DFT results

Within r2SCAN, O interstitial near the amorphous SiO2/amorphous InGaZnO4 interface (3.2 Å into the amorphous InGaZnO4 from interface 2, bonded to 2 In + 1 O at charge +1, bonded to 3 In + 1 Zn at charge -2) (remark: one site in one model; one charge is only metastable; the glass itself may hold the carrier; includes a wider rearrangement of the stack; the same calculation in HSE06 missed its lab check) is found to have an Et − Ev (0/-1), a-InGaZnO4 of 1.91 eV.